Simulation summary

[r²SCAN+rVV10] α-cristobalite SiO2(101) with 4.9 single silanols per nm², band of the Hf-Cl stretch of Cl bonded to Hf (2 modes per cell) at the reacting site after the step O-HfCl3* + H2S → O-HfCl2(SH)* + HCl (earlier: HfCl4 binds at O-H and loses Cl as HCl), 1.6 nm² cell (remark: not checked against measurements; the product may have lower forms; less sure, as it couples to atoms that were held): infrared intensity per cell for polarization perpendicular to the surface = 28 km/mol
[RPBE//rev-vdW-DF2] reaction Ru(tmm)* + O* → Ru* + CH2C(CH2)CH2O* on Ru(0001), tmm: trimethylenemethane (remark: the saddle is only one stage's, and another may be higher; a much lower path may exist; DFT didn't follow the whole path): activation energy relative to the separately adsorbed reactants = 1.88 eV
[harmonic transition-state theory on optB88-vdW//rev-vdW-DF2] the reaction NiCp(NO)* → Ni(Cp)* + NO* on Ni/Si-terminated NiSi(010) (axes b < a < c) (remark: the same calculation in rev-vdW-DF2 missed its lab check on barriers): log10 k_fwd (s⁻¹) at 200 °C = 10.0, log10 k_fwd (s⁻¹) at 300 °C = 10.5, log10 k_fwd (s⁻¹) at 400 °C = 10.9, lg(k_rev/s⁻¹) at 300 °C, site-normalised, unit coverages = 6.2, log₁₀ of the surface reaction probability per collision from the gas phase at 300 °C = 0.0
[scalar-relativistic Hartree-Fock] isolated system of one neutral barium atom and one neutral lutetium atom, lowest state found, head-on (180° c.m. scattering), c.m. energies (remark: not checked against measurements): minimum internuclear distance at a collision energy of 1 eV = 2.648 Å, minimum internuclear distance at a collision energy of 3 eV = 2.373 Å, minimum internuclear distance at a collision energy of 10 eV = 1.985 Å, minimum internuclear distance at a collision energy of 30 eV = 1.642 Å, minimum internuclear distance at a collision energy of 100 eV = 1.291 Å, minimum internuclear distance at a collision energy of 300 eV = 1.010 Å